An O atom (bonded to 2 Ga and 1 Zn; 2.87 Å from the defect) at an O vacancy holding one H (charge -1; as H on metal; the missing O was bonded to 2 In and 2 Zn; nearest metals In at 1.7 Å, Zn at 1.8 Å, In at 2.1 Å, Zn at 2.3 Å and Ga at 3.4 Å) in a-InGaZnO4 (low density, 5.24 g/cc) was studied in r²SCAN (remark: such values missed their lab check; a learned potential made the glass; it may ionize in a larger cell; metals trap two of the electrons, and in HSE06 such forms are almost never as stable as charge +1), where its oxygen-17 quadrupolar coupling C_Q equals 4.98 MHz and its EFG asymmetry parameter η equals 0.40.